First-principles data

When the (011) face of Cu2SnTe3 in Imm2 (Cu-terminated, with Te beneath) is calculated with r²SCAN+rVV10, the work function Φ is 4.4 eV. We ran r²SCAN on the (10-11) face of CrAs (chromium monoarsenide) in P63/mmc (As-terminated, with Cr beneath) and found that its work function Φ is 5.1 eV. We ran r²SCAN on the (0001) surface of PtB in R-3m (ending in Pt over B) and found that its work function Φ is 4.7 eV. When the (100) face of CoSi2 (cobalt disilicide) in Cmce (terminated by 2 Si, with Co beneath) is calculated with r²SCAN, the work function Φ is 4.6 eV. In experiments on CoSi2 (Fm-3m), the work function is 4.62 eV (polycrystal). We ran r²SCAN on the (011) face of Ca2RhCuGa in Imm2 (Ca-terminated, with Cu beneath) and found that its work function Φ is 2.9 eV. When the (10-11) face of Mg3Au in P-3c1 (Mg-terminated, with MgAu beneath) is calculated with r²SCAN, the work function Φ is 3.6 eV. When the (001) face of orthorhombic LaBCO (Ba-terminated, with O beneath) is calculated with r²SCAN, the work function Φ is 2.1 eV. We ran r²SCAN on the (111) face of Y4IrIn in F-43m (terminated by 3 Y, with IrIn3 beneath) and found that its work function Φ is 3.4 eV. We ran r²SCAN on the (110) face of fcc indium metal (terminated by half a layer of In, with In beneath) and found that its work function Φ is 4.0 eV. In experiments on In (phase not stated), the work function is 4.12 eV (polycrystal or average over low-index faces). When the (100) surface of CoMn4O8 in C2/m (ending in 2 O over 2 Mn) is calculated with r²SCAN, the work function Φ is 5.9 eV. We ran r²SCAN on the (021) face of Y3Pt2Si2 in Cmcm (Pt-terminated, with Y beneath) and found that its work function Φ is 3.0 eV. We ran r²SCAN on the (100) surface of V6SiSb in Pm-3 (ending in V2Sb over V) and found that its work function Φ is 4.2 eV. When the (10-11) face of Hf2TlC MAX phase (Hf-terminated, with C beneath) is calculated with r²SCAN, the work function Φ is 3.5 eV. We ran r²SCAN on the (100) face of τ-boride Ni20AlB14 (B-terminated, with 4 B beneath) and found that its work function Φ is 5.4 eV. We ran r²SCAN on the (10-11) face of Y3Pd4 in R-3 (terminated by half a layer of Pd, with Pd and Y beneath) and found that its work function Φ is 3.2 eV. When the (11-21) face of Y3NiPt2Zn3 in P-62m (terminated by 2 Pt, with 2 Y beneath) is calculated with r²SCAN, the work function Φ is 3.5 eV. We ran r²SCAN on the (111) surface of Hf2Ga3 in Fdd2 (ending in Ga over Ga and Hf) and found that its work function Φ is 4.5 eV. We ran r²SCAN on the (110) face of LaCu7O12 in Im-3 (terminated by 2 O, with Cu4O2 beneath) and found that its work function Φ is 6.7 eV. When the (110) surface of Sc4S3 in Cmmm (ending in S over 2 Sc) is calculated with r²SCAN, the work function Φ is 4.7 eV. When the (01-12) face of Ti2FeNiSb2 in R3m (terminated by 2 Ti, with FeNi beneath) is calculated with r²SCAN, the work function Φ is 3.6 eV. We ran r²SCAN on the (110) surface of Mn3Pd5 in Cmmm (ending in MnPd over Pd) and found that its work function Φ is 4.0 eV. When the (001) face of LuPt2Si2 in P4/nmm (Lu-terminated, with Si beneath) is calculated with r²SCAN, the work function Φ is 2.7 eV. We ran r²SCAN on the (011) surface of La6Si7Br3 in Pmmn (ending in Br over Si) and found that its work function Φ is 3.1 eV. When the (10-11) face of 4H-barium ruthenium trioxide in P63/mmc (BaO3-terminated, with Ba beneath) is calculated with r²SCAN, the work function Φ is 3.5 eV.